First-principles data

| formula | symmetry | system | method | remark | doped-site bond distance d_avg, averaged over the 8 nearest neighbours [Å] |
|---|---|---|---|---|---|
| Cr2Mn3Al | P4/mmm | Mo substituting for Cr, 1 in 8 | DFT-r2SCAN | doubtful: the cells may be in different spin or electronic states, so their differences needn't come from the stated change | 2.455 |
| Cu2La2O5 | No. 84 | substitutional Hf impurity at the La site, substitution level 1/8 | DFT-r2SCAN | doubtful: a label or description may not fit the structure that was computed | 2.353 |
| CuLa4O7 | No. 12 | substitutional Hf impurity at the La site (8-fold site), 25% Hf doping | DFT-r2SCAN | doubtful: the result may have an error that comes from the set-up or the analysis | 2.580 |
| La6AuGa | C2/m | In substituting for Ga, 1 in 4 | DFT-r2SCAN | - | 3.354 |